L12 MnPt₃ (space group Pm3̄m), gallium incorporated on the manganese sublattice, 1/8 substitution | r2SCAN | a-axis length 3.908 Å | mean dopant-site bond length (CN = 12) 2.764 Å | change in cell volume per atom 0.057 %
Hf₂PdGe₂ (space group P4/mbm) | r2SCAN | a-axis length 6.592 Å | cell length c 4.001 Å
Tl₂Pt₂O₇ (space group Fd3̄m), gallium incorporated on the thallium sublattice, 1/8 substitution | r2SCAN | a-axis length 10.14 Å | mean dopant-site bond length (CN = 8) 2.298 Å | change in cell volume per atom -1.432 %
Zr₂RuPt₃Si₄ (space group P4̄m2), niobium incorporated on the zirconium sublattice, 1/8 substitution | r2SCAN | a-axis length 3.890 Å | cell length c 10.51 Å | mean dopant-site bond length (CN = 12) 2.972 Å | change in cell volume per atom -0.470 %
Nb₂MoO₈ (space group P1) | PBEsol | a-axis length 3.845 Å | b lattice parameter 3.952 Å | cell length c 10.28 Å
Zr₅AlC₂ (space group P6̄m2) | r2SCAN | a-axis length 3.303 Å | cell length c 15.32 Å
Ag₃NO₃Se (space group R3c), germanium incorporated on the selenium sublattice, 1/4 substitution | r2SCAN | a-axis length 8.483 Å | cell length c 11.16 Å | mean dopant-site bond length (CN = 4) 1.784 Å | change in cell volume per atom -2.904 %
ZnTa₂N₄ (space group I4₁/amd) | r2SCAN | a-axis length 6.172 Å | cell length c 8.727 Å
Sc₄O (space group Pm3̄m), hafnium incorporated on the scandium sublattice (12-fold site), 1/32 substitution | r2SCAN | a-axis length 4.547 Å | mean dopant-site bond length (CN = 12) 3.170 Å | change in cell volume per atom -0.290 %
Sr2AuBi, (110) film, about 8 Å thick | PBEsol | a-axis length 5.552 Å | b lattice parameter 7.852 Å | average nearest-neighbor distance 3.293 Å | vertical distance between the top and bottom atoms 5.823 Å
FeRh₂Pt₉ (space group P4/mmm) | r2SCAN | a-axis length 3.902 Å | cell length c 11.70 Å
β-nickel oxalate, cobalt incorporated on the nickel sublattice, 1/4 substitution | r2SCAN (remark: not the ground state) | a-axis length 5.320 Å | b lattice parameter 5.020 Å | cell length c 5.994 Å | mean dopant-site bond length (CN = 6) 2.121 Å | change in cell volume per atom 1.294 %
AuBiOS (space group Cmme) | r2SCAN | a-axis length 5.640 Å | b lattice parameter 5.665 Å | cell length c 9.235 Å
Ga₅Al₂PAs₆ (space group I4̄m2), tellurium incorporated on the arsenic sublattice (site 2 of 3), 1/12 substitution | r2SCAN | a-axis length 4.025 Å | cell length c 39.81 Å | mean dopant-site bond length (CN = 4) 2.688 Å | change in cell volume per atom 2.694 %
Mg₂NiGa₈ (space group Cmmm), lead incorporated on the gallium sublattice (site 2 of 3), 1/24 substitution | r2SCAN | a-axis length 5.950 Å | b lattice parameter 5.854 Å | cell length c 10.94 Å | mean dopant-site bond length (CN = 12) 3.063 Å | change in cell volume per atom 3.184 %
ordered NbAs₀.₅P₀.₅ (space group Pc), tantalum incorporated on the niobium sublattice (next to 1 As and 5 P), 1/16 substitution | PBEsol | a-axis length 4.780 Å | b lattice parameter 9.551 Å | cell length c 6.207 Å | mean dopant-site bond length (CN = 6) 2.557 Å | change in cell volume per atom -0.053 %
La3IrPd2Sn3 (space group P-62m) | r2SCAN | a-axis length 7.668 Å | cell length c 4.194 Å | mass per unit volume 9.158 g cm⁻³ | average nearest-neighbor distance 2.948 Å | shortest interatomic distance 2.811 Å
Pt2PdSi4 (space group R-3m), Ag substituting for Pt, 1 in 8 | r2SCAN | a-axis length 3.865 Å | cell length c 26.05 Å | mean dopant-site bond length (CN = 8) 2.581 Å | change in cell volume per atom 0.824 %
KTl₂TaSe₄ (space group I4̄2m) | r2SCAN | a-axis length 7.962 Å | cell length c 8.064 Å
In₅AlN₄As₂ (space group P3m1) | r2SCAN | a-axis length 3.664 Å | cell length c 18.89 Å
Ba₃Ge₂Si₂ (space group Immm) | r2SCAN | a-axis length 4.193 Å | b lattice parameter 5.093 Å | cell length c 19.27 Å
Ti5Ni3 (space group P4/mmm), Sc substituting for Ti (14-fold site), 1 in 20 | r2SCAN | a-axis length 2.997 Å | cell length c 12.82 Å | mean dopant-site bond length (CN = 14) 2.944 Å | change in cell volume per atom 1.125 %
pyrite-type platinum pernitride, beryllium incorporated on the nitrogen sublattice, 1/16 substitution | r2SCAN | a-axis length 4.871 Å | average nearest-neighbor distance at the doped site 1.519 Å | change in cell volume per atom 3.221 %
Pb₄SnS₃Se₂ (space group Cm) | r2SCAN | a-axis length 14.14 Å | b lattice parameter 4.261 Å | cell length c 10.48 Å
TaNb₂WCo₁₂ (space group P3m1), hafnium incorporated on the niobium sublattice (site 1 of 2), 1/6 substitution | r2SCAN | a-axis length 5.107 Å | cell length c 8.212 Å | mean dopant-site bond length (CN = 12) 2.600 Å | change in cell volume per atom 0.445 %
CaRuBi₂O₈ (space group P2/m) | r2SCAN | a-axis length 4.887 Å | b lattice parameter 6.762 Å | cell length c 4.925 Å
TaMo₃S₇Se (space group P3m1) | r²SCAN+D3(BJ) | a-axis length 3.224 Å | cell length c 24.77 Å
wolframite-type scandium niobate, vanadium incorporated on the niobium sublattice, 1/8 substitution | r2SCAN | a-axis length 4.810 Å | b lattice parameter 5.672 Å | cell length c 5.066 Å | mean dopant-site bond length (CN = 6) 1.924 Å | change in cell volume per atom -1.053 %
V2MoFe (space group P4/mmm), Ni substituting for Fe, 1 in 8 | r2SCAN (remark: doubtful: the cells may be in different spin or electronic states, so their differences needn't come from the stated change) | a-axis length 4.208 Å | cell length c 3.038 Å | mean dopant-site bond length (CN = 8) 2.599 Å | change in cell volume per atom 4.058 %
In₆GaBi (space group P4/mmm) | PBEsol (remark: doubtful: the k-mesh, or the interpolation on it, may be too coarse) | a-axis length 4.867 Å | cell length c 8.609 Å
Ti₁₂In₃Sn (space group Pmmm), zinc incorporated on the indium sublattice (site 1 of 2), 1/6 substitution | r2SCAN | a-axis length 5.205 Å | b lattice parameter 5.211 Å | cell length c 10.43 Å | mean dopant-site bond length (CN = 12) 2.839 Å | change in cell volume per atom -1.325 %
In₇N₂P₃As₂ (space group Cm), tin incorporated on the arsenic sublattice (site 1 of 2), 25% Sn doping | r2SCAN | a-axis length 13.46 Å | b lattice parameter 3.980 Å | cell length c 12.26 Å | mean dopant-site bond length (CN = 4) 2.741 Å | change in cell volume per atom 1.558 %